Simulation summary

orthorhombic ordered Cd0.75Hg0.25O (Pmn2_1) was studied in HISS, where its calculated bandgap equals 1.32 eV.

YbGa (Pm-3m) was studied in HSE06 (remark: 4f levels left out), where its calculated bandgap equals 0.00 eV.

orthorhombic YScGa (Pnma) was studied in r2SCAN, where its calculated bandgap equals 0.00 eV.

tetragonal Nb2PdSi2 (100) (P4/mbm) (film thickness 12.8 Å) was studied in r²SCAN+SOC, where its calculated bandgap equals 0.00 eV.